In6GaSb2As5 (space group R3m, No. 160) by PBEsol (remark: doubtful) → lattice thermal conductivity along the c axis at 300 K 8.326 W/(m K)
HgBe4Se2Te3 (space group R3m) by PBEsol (remark: without LO-TO splitting) → highest zone-center phonon frequency 518 cm-1
RbSrBi (space group P4/nmm) by HSE06 → formation energy -0.79 eV/atom
Cu2SiS2Te (space group Imm2, No. 44) by PBEsol → formation energy -0.33 eV/atom
In4Al2AsPSb4 (space group C2, No. 5), at 3 GPa by HSE06 → calculated smallest direct gap 0.895 eV
SrAgO2 (space group C2/m, No. 12), +1.2% uniaxial strain along [001] by PET-MAD-S 1.6 (machine-learned potential) → volume 15.5 Å³/atom
InGaO3 (space group Pcca, No. 54), on the lattice of BiGaO3 by HSE06 → calculated smallest direct gap 2.348 eV; vs expt.: unstrained InGaO3 (β-Ga2O3 type, C2/m): band gap 3.3 eV (approximate)
Sc2NbAlC (space group P4/mmm, No. 123) by MACE-MPA-0 (machine-learned potential) → volume 17.2 Å³/atom
barium hexafluoropalladate(IV) (space group Fm-3m, No. 225) by evGW0@PBEsol → calculated smallest direct gap 6.831 eV
Ta6O (space group C2/m, No. 12), +2.4% biaxial strain in the (001) plane by HSE06 → density of states within about 0.2 eV of the Fermi level 0.388 states/eV per atom, energy relative to the unstrained cell 18.79 meV/atom, mean in-plane stress, positive in tension 7.592 GPa
RbYS2 (space group P63/mmc, No. 194), +0.75% biaxial strain in the (10-10) plane by HSE06 (remark: without LO-TO splitting) → highest zone-center phonon frequency 313 cm-1
Y3Ru2Au (space group P4/mmm, No. 123), -1.5% uniaxial strain along [100] by PET-OMAD-S (machine-learned potential) (remark: without LO-TO splitting) → highest zone-center phonon frequency 211 cm-1
Zn3GeN (space group Pm-3m) by r2SCAN → density 6.654 g/cm³, mean distance to the nearest neighbour 2.237 Å, lattice constant a 4.132 Å, mean distance from the Zn site to its 2 nearest neighbours 2.066 Å
TiRhPdAg (space group Pmmm), on the lattice of ZrRhPdAg by TPSS → density of states within about 0.2 eV of the Fermi level 0.401 states/eV per atom, mean Fermi velocity 2.629 10⁵ m/s
In2Al2PBi3 (space group P3m1, No. 156) by PET-MAD-S 1.6 (machine-learned potential) → elastic constant C44 17.88 GPa, Poisson's ratio (Hill average) 0.295, longitudinal speed of sound in a polycrystal 3.471 km/s, transverse speed of sound in a polycrystal 1.872 km/s, elastic Debye temperature 196.0 K
SrMgIn2 (space group Fm-3m, No. 225) by SevenNet-0 (machine-learned potential) → volume 28.5 Å³/atom
TiWMo2Si8 (space group Pmmm, No. 47) by HSE06 → formation energy -0.47 eV/atom
Ir2PdPtO8 (space group Immm, No. 71) by HSE06 → density of states within about 0.4 eV of the Fermi level 0.326 states/eV per atom, highest zone-centre vibration of the computed cell 801.8 cm⁻¹
La2RhNiB2N2 (space group P-4m2) by SevenNet-0 (machine-learned potential) → lowest optical phonon at the zone centre (negative if imaginary) 81.06 cm⁻¹
L10 VRh by PBEsol+DMFT → largest lasting moment of a d shell in the paramagnet 0.399 μB, largest instantaneous moment of a d shell 1.922 μB, mass enhancement of the quasiparticles 1.371
Pb2Cd3S3Te2 (space group R3m) by r2SCAN → formation energy -0.55 eV/atom
In3GaP3Bi (space group Pmm2) by SCAN → density of states within about 0.2 eV of the Fermi level 0.036 states/eV per atom
rubidium hexachlorohafnate (space group P-3m1, No. 164) by PBEsol → volume 28.1 Å³/atom
Sc3S2 (space group R-3m) by BEEF-vdW → volume 19.7 Å³/atom